BaZn2Sb2(010) slab in Pnma, orthorhombic / DFT-r2SCAN / E_surf 0.51 J/m2
Hf3TaRu4 in P4/mmm, tetragonal / r2SCAN, for the best-conducting or the mean polarisation (remark: above a zero of ε1 at 1.18 eV that is too damped to count) / lowest plasmon energy for the most conductive or the average polarisation 15.72 eV
rorisite (CaClF) in P4/nmm, tetragonal / DFT-HSE06 / theoretical minimum direct band gap 7.29 eV
SrCa3Hf4O12 in Pm / DFT-r2SCAN / mass per unit volume 7.14 g/cm³ / decomposition energy ΔE_d (compound minus competing phases) 8 meV/atom / cohesion energy 7.02 eV per atom